1. intermediate in the aqueous cleavage of the Ge-S bond of Ge(OH)3-SGeH3 (a cluster model of sulfur-passivated germanium) by HCl, 3 further explicit waters, etchant at 1 mol/L, its parts already together, associative path; at this point: adduct: B3LYP-D4/C-PCM Ge-S distance (bond to the leaving group) 2.471 Å, Ge-Cl distance (new bond) 2.330 Å, angle between the new bond and the bond to the leaving group 177 degrees
2. second transition state in the aqueous cleavage of the Ge-S bond of Ge(OH)3-SGeH3 (a cluster model of sulfur-passivated germanium) by HF with H3O⁺, 3 further explicit waters, etchant at 1 mol/L, its parts already together, associative path; at this point: H transfer: B3LYP-D4/C-PCM Ge-S distance (bond to the leaving group) 2.428 Å, magnitude of the imaginary frequency 535 cm-1
3. second intermediate in the aqueous oxidation of the Ge-S bond of GeH2(OH)-SGeH3 (a cluster model of GeS2) by H2O2, 3 further explicit waters, etchant at 1 mol/L, multistep oxidation; at this point: with the bond whole after the oxidant has split: B3LYP-D4/C-PCM Ge-S distance (bond to the leaving group) 2.347 Å